amorphous InGaZnO4 generated with a cooling rate of 3 K/ps, In atom (bonded to 6 O at 2.05 to 2.25 Å), no defects, quench #4 / HSE06 on r2SCAN geometries (remark: such values missed their lab check, which had only other elements; a learned potential made the glass) / nuclear quadrupole interaction constant C_Q(¹¹⁵In) 173 MHz